Simulation summary

Crystal  System  Theory  Remark  Result
surface reaction SiI_ads → I_ads + Si_ads on the mixed Ni–Si termination of NiSi(111)  -  optB88-vdW//rev-vdW-DF2  not checked against measurements  reaction energy (each species adsorbed separately) -0.36 eV
CH2CH(ads) → CH2C(ads) + H(ads) on RhAl(110) with mixed Al/Rh termination  -  rev-vdW-DF2  not checked against measurements  reaction energy (each species adsorbed separately) 0.13 eV
CH2CHCCHCHCHC* → CHCHCCHCHCHC* + H* on Rh(111)  -  optB88-vdW//rev-vdW-DF2  not checked against measurements  reaction energy (each species adsorbed separately) -0.03 eV
dissociation of adsorbed SiN(CH3)2 into adsorbed N(CH3)2 and an adsorbed Si atom on Si-terminated Mo3Si(110)  -  r2SCAN+rVV10//rev-vdW-DF2  not checked against measurements  reaction energy (each species adsorbed separately) -0.09 eV
reaction Mo(NH2)(Cp)* + H* → Mo(NH2)* + CpH* on Mo/N-terminated β-Mo2N(001)  -  rev-vdW-DF2  this method puts whole depositions too far uphill  reaction energy (each species adsorbed separately) 0.72 eV
Ti(0001) with its terrace covered by 0.8 Cl per nm²  etch step *TiCl2 + *Cl → TiCl3(g) (the Ti is an adatom, and takes Cl from the terrace), 1.19 nm^2 surface supercell  rev-vdW-DF2//r2SCAN+rVV10  not checked against measurements; its electronic state is in doubt; other bonds change too; r2SCAN+rVV10's magnetism here may be an artefact; the open-shell product is less sure  reaction energy (to the separated products) 5.25 eV; desorption energy of the gaseous product 5.04 eV; desorption energy of the gaseous product (from its lowest adsorbed form found) 4.92 eV
reaction Al(EtCp)(CH3)2* → Al(CH3)2* + (EtCp)* on Al/Co-terminated CoAl(110)  -  rev-vdW-DF2  this method puts whole depositions too far uphill  reaction energy (each species adsorbed separately) 0.01 eV
CH3CH2CH3* → CH3CH2CH2* + H* on Ru(10-15)  -  r2SCAN+rVV10//rev-vdW-DF2  not checked against measurements  reaction energy (each species adsorbed separately) -0.38 eV
a-SiO2 surface covered with fluorine at 4.1 atoms/nm²  reaction MoCl5 → MoCl4* + Cl*, simulation cell cross-section 1.45 nm²  rev-vdW-DF2//r2SCAN+rVV10  not checked against measurements; one patch of a glass that a learned potential made; the slab has a lower form  reaction energy (from the separated reactants to the adsorbed products) -0.80 eV
the reaction SiFCH3* → CH3* + SiF* on Si-terminated NiSi2(111)  -  RPBE//rev-vdW-DF2  not checked against measurements  reaction energy (each species adsorbed separately) -0.05 eV
decomposition CH3OH* → CH2OH* + H* over Si-terminated IrSi(011), indexed with b < a < c  -  optB88-vdW//rev-vdW-DF2  not checked against measurements  reaction energy (each species adsorbed separately) 0.35 eV
MoOF* → MoF* + O* on Mo(111)  -  rev-vdW-DF2  this method puts whole depositions too far uphill  reaction energy (each species adsorbed separately) 0.16 eV
CH3F_ad → CH3_ad + F_ad on RhSi(011) (MnP-type, Si-terminated, axes b < a < c)  -  RPBE//rev-vdW-DF2  not checked against measurements  reaction energy (each species adsorbed separately) -2.58 eV
GaN(0001) surface terminated by OH on three quarters of the top Ga and by H2O on the remaining quarter  reaction O-H* + SiMe3(NMe2) → O-SiMe3* + HNMe2 (SiMe3(NMe2) = (dimethylamino)trimethylsilane), simulation cell cross-section 1.05 nm²  optB88-vdW//r2SCAN+rVV10  not checked against measurements; the polar slab has an unscreened field; the slab has a lower form  reaction energy (from the separated reactants to the adsorbed products) -1.00 eV; reaction energy (from the separated reactants to the separated products) -0.59 eV; desorption energy of the gaseous product 0.41 eV
COH* → CO* + H* on Ir(111)  -  r2SCAN+rVV10//rev-vdW-DF2  not checked against measurements  reaction energy (each species adsorbed separately) -0.79 eV
reaction H2* + Br* → HBr* + H* on Si-terminated C54-TiSi2(111)  -  r2SCAN+rVV10//rev-vdW-DF2  not checked against measurements  reaction energy (each species adsorbed separately) 0.69 eV
bare TiN(100)  reaction [C6H6N]* + WCl5 → Cl* + [C6H6N]WCl4 at a full inhibitor layer of aniline (bound by aniline → C6H6N* + ½ H2; 4.5 per nm²), 1.78 nm² cell  optB88-vdW//r2SCAN+rVV10  not checked against measurements; the separated products may be too high  reaction energy (from the separated reactants to the separated products) -0.33 eV
porous organosilicate glass (SiCOH) with a CH3:Si ratio of 2:3 (Si27C18O45H54 model)  reaction Si-O + HBr → Si-Br + H-O of one molecule with one Si-O bond, one bond selected for low ETS, r = 1.64 Å, θ(Si–O–Si) = 133°, nearest neighbors of attacked Si: 3 O and 1 C, of leaving O: 2 Si  PBE0-D3(BJ) on r2SCAN+rVV10 geometries  the same calculation in r2SCAN+rVV10 missed its lab check on reaction energies; the glass is a bond-switching model  reaction energy (from the free gas and the empty glass, negative if favourable) 0.06 eV
bare W(110)  reaction Ru(acac)2(CO)2 → Ru(acac)(CO)2* + acac* (Ru(acac)2(CO)2 = bis(acetylacetonato)dicarbonylruthenium), 1.48 nm² cell  r2SCAN+rVV10  not checked against measurements  reaction energy (from the separated reactants to the adsorbed products) -6.06 eV
Al(111) with 3.6 Br per nm² on its terrace  etch step *AlBr + *Br → AlBr2(g) (the Al is an adatom, and takes Br from the terrace), 1.10 nm² cell  RPBE//r2SCAN+rVV10  not checked against measurements; another form of the site takes a further ligand with no barrier; the open-shell product is less sure  reaction energy (to the separated products) 1.08 eV
amorphous TiO2 with 4.1 OH per nm²  reaction O-H* + Hf(OtBu)4 → O-Hf(OtBu)3* + tBuOH (Hf(OtBu)4 = tetrakis(tert-butoxo)hafnium), 1.46 nm² cell  ωB97M-V//r2SCAN+rVV10  not checked against measurements; one patch of a glass that a learned potential made; the path is probably at a poor site  reaction energy (from the separated reactants to the adsorbed products) -2.19 eV; reaction energy (from the separated reactants to the separated products) -1.42 eV; reaction energy (from the separated reactants to the separated products, with the surface annealed) -1.54 eV; desorption energy of the gaseous product 0.78 eV
reaction TiCpCl3* + SiH3* → TiCpCl2* + SiH3Cl* on Si-terminated TiSi(210) (axes b < c < a)  -  r2SCAN+rVV10//rev-vdW-DF2  this method puts whole depositions too far uphill  reaction energy (each species adsorbed separately) -0.27 eV
CH3NH(ads) → CH2NH(ads) + H(ads) on Si-terminated Mo5Si3(110)  -  optB88-vdW//rev-vdW-DF2  not checked against measurements  reaction energy (each species adsorbed separately) 0.06 eV
the reaction CH3CH(CH3)CH(CH3)CH3* → CH3CH(CH3)C(CH3)CH3* + H* on Ru/Si-terminated CsCl-type RuSi(110)  -  rev-vdW-DF2  not checked against measurements  reaction energy (each species adsorbed separately) 0.70 eV
splitting of surface-bound CuCl into adsorbed copper and chlorine atoms on Cu(111)  -  optB88-vdW//rev-vdW-DF2  this method puts whole depositions too far uphill  reaction energy (each species adsorbed separately) 0.07 eV
organosilica glass (SiCOH) with Si:CH3 = 3:1 (model composition Si30C10O55H30)  reaction Si-O + HF → Si-F + H-O of one molecule with one Si-O bond, arithmetic mean across 3 typical bonds  rev-vdW-DF2 on r2SCAN+rVV10 geometries  the same calculation in r2SCAN+rVV10 missed its lab check on reaction energies; the glass is a bond-switching model  reaction energy (from the free gas and the empty glass, negative if favourable) 0.07 eV
hydrogenated amorphous silicon nitride (SiN:H) with 20% H (modelled as Si44N62H26)  reaction Si-H + CH3OH → Si-OCH3 + H2 of one molecule with one Si-H bond, at one 1.47 Å bond picked for a low transition state, with the attacked Si bonded to 1 H and 3 N, and the leaving H to 1 Si  rev-vdW-DF2 on r2SCAN+rVV10 geometries  the same calculation in r2SCAN+rVV10 missed its lab check on reaction energies; the glass is a bond-switching model  reaction energy (from the free gas and the empty glass, with the by-product removed to the gas, negative if favourable) -0.84 eV
bare (0001) face of cobalt  reaction HfCl4 → HfCl3* + Cl* at a full inhibitor layer of (dimethylamino)trimethylsilane (bound by SiMe3(NMe2) → SiC5H14N* + ½ H2; 2.0 per nm²), less one molecule per cell,, simulation cell cross-section 1.47 nm²  rev-vdW-DF2//r2SCAN+rVV10  not checked against measurements  reaction energy (from the separated reactants to the adsorbed products) -2.14 eV
otherwise H-covered Si(001)-2×1  reaction Cl* + H* → HCl(g) (recombinative desorption) at the two atoms of one dimer (Si-Cl and Ge-H), 2.36 nm² cell  ωB97M-V//r2SCAN+rVV10  not checked against measurements  reaction energy (to the separated products) 2.80 eV
the reaction CH3CH(CH3)CH3* → CH3CH(CH2)CH3* + H* on Al/Sc-terminated Al3Sc(111)  -  optB88-vdW//rev-vdW-DF2  not checked against measurements  reaction energy (each species adsorbed separately) 0.20 eV
CH3CHCH2(ads) → CH3CHCH(ads) + H(ads) on Si-terminated CoSi2(111)  -  rev-vdW-DF2  not checked against measurements  reaction energy (each species adsorbed separately) -0.34 eV
reaction Ta(N(CH3)2)(NH2)* → Ta(N(CH3)2)* + NH2* on N-terminated ε-TaN(10-11)  -  r2SCAN+rVV10//rev-vdW-DF2  this method puts whole depositions too far uphill  reaction energy (each species adsorbed separately) -0.07 eV